DFT results

| Compound | Space group | System | Functional | Remark | Result |
|---|---|---|---|---|---|
| C5 Nb1 Si4 | I-4m2 | - | PET-OMat-S (machine-learned potential) | without LO-TO splitting | highest optical phonon frequency at Γ 842 cm-1 |
| F2 I2 K1 Y1 | R3m | - | SevenNet-l3i5+D3(BJ) (machine-learned potential) | without LO-TO splitting | highest optical phonon frequency at Γ 464 cm-1 |
| In1 Rb1 S2 | I-42d | - | HSE06@PBE | - | theoretical Eg (direct) 2.847 eV |
| RuO2 | P42/mnm | -1% uniaxial strain along [001] | GFN1-xTB (tight binding) | - | lowest zone-centre optic mode frequency (negative when imaginary) 163.5 cm-1 |
| LiVSe2 | R-3m | - | DFT-PBE | - | total density of states (TDOS) at EF 1.457 states/eV per atom; ⟨vF⟩ 0.882 10⁵ m/s; electron spin polarization in an energy window around EF 100 %; maximum site-projected spin moment 1.844 μB |
| C2 Ta1 Zr1 | P3m1 | - | DFT-r2SCAN | doubtful: it includes the strain energy of another functional's geometry | relative energy E_rel (reference: P-3m1 ordering) -23.96 meV per atom |
| S1 Se1 V1 | P-6m2 | biaxial ε∥ = -1%, (0001) plane | PBE+D3(BJ) | - | density of states N(E) averaged over approximately EF ± 0.2 eV 0.539 states/eV per atom; electron spin polarization in an energy window around EF -19.93 %; maximum site-projected spin moment 0.691 μB; elastic strain energy 2.492 meV per atom; average of the two in-plane principal stresses (tension taken as positive) -1.993 GPa |
| Co3 Ru4 | R-3m | - | PET-OMat-S (machine-learned potential) | - | volume 12.7 Å3/atom |